First-principles data

Calculations on an O atom (bonded to 2 Ga; 2.94 Å from the defect) at interstitial H (charge -1; as H on metal; nearest metals In at 1.7 Å, Ga at 3.1 Å, Ga at 3.5 Å, Zn at 3.7 Å and Ga at 3.7 Å) in reduced-density amorphous InGaZnO4 (ρ = 5.24 g cm⁻³) with r²SCAN (remark: not checked against measurements; a learned potential made the glass; usually not the lowest form at this charge; without the cell's charged background, about 0.2 eV higher per unit of positive charge; with the core hole its sign may differ) yield an initial-state O 1s binding-energy shift (relative to its element's mean in the defect-free film) of -0.69 eV and an initial-state O 1s binding-energy shift (relative to the same atom without the defect) of -0.30 eV.